Formula	Symmetry	System	Method	Remark	Formation energy [eV atom⁻¹]	experiment
ordered Cd₀.₂₅Mg₀.₇₅F₂	C2/m, monoclinic	-	GGA-PBEsol	-	-3.20	-
GaBAs₂	R3m, rhombohedral	-	GGA-PBE	-	0.04	-
ordered Sn₀.₅Si₀.₅C	P3m1, trigonal	-	GGA-PBEsol	-	0.95	-
TaMoIr₃Co₃	Amm2, orthorhombic	-	GGA-PBEsol	-	-0.33	-
Ba₂LaNbS₆	C2/m, monoclinic	-	SevenNet-l3i5 (machine-learned potential)	-	-1.70	-
MgZn₅S₃Se₃	P3m1, trigonal	-	r²SCAN	-	-1.01	-
ScGaO₃	R32, rhombohedral	-	GGA-PBE	doubtful: it includes the strain energy of another functional's geometry	-2.62	-
PbGe₄S₅	I4/mmm, tetragonal	-	GGA-PBEsol	-	-0.28	-
Sn2Ge3C7	P3m1	-	AM05	doubtful: it includes the strain energy of another functional's geometry	1.00	-
ScIn₃O₆	R32, rhombohedral	R32-type order, 38% pairs of dissimilar atoms	GGA-PBE	-	-2.04	-
Fe2NiPtB4	Pm	-	MACE-MPA-0 (machine-learned potential)	-	-0.13	-
WSi₂ (tungsten disilicide)	Fddd, orthorhombic	-	GGA-PBE	-	0.03	WSi2 (I4/mmm): formation enthalpy -22.4 kcal/mol (298 K)
ordered W₀.₂₅Mo₀.₇₅C	Pmm2, orthorhombic	-	r²SCAN	-	-0.21	-
Sr₂PtSO₆	C2/m, monoclinic	-	SevenNet-l3i5 (machine-learned potential)	-	-1.60	-
AuAg₃	Cmmm, orthorhombic	-	revPBE	-	-0.03	-
Cu2GaAlO4	P-3m1	-	PW91	doubtful: it includes the strain energy of another functional's geometry	-1.69	-
SrHfNi₂Sb₂	R3m, rhombohedral	-	BLYP	-	-0.57	-
Cd3Zn2O5	R-3m	-	MACE-MPA-0 (machine-learned potential)	-	-1.23	-
ZrAu₂	I4/mmm, tetragonal	-	GGA-PBEsol	-	-0.64	-
Ba₃SrTaNbS₉	P3m1, trigonal	-	GGA-PBE	doubtful: it includes the strain energy of another functional's geometry	-1.53	-
SnGe9	Imm2	-	SevenNet-l3i5 (machine-learned potential)	-	0.01	-
YbPbTe₂	R-3m, rhombohedral	-	GGA-PBEsol	doubtful	-1.01	-
MgCdTe2	R3m	-	LDA	-	-0.60	-
Ni₃Cu₅In₄	P6₃/mmc, hexagonal	-	GGA-PBE	-	-0.02	-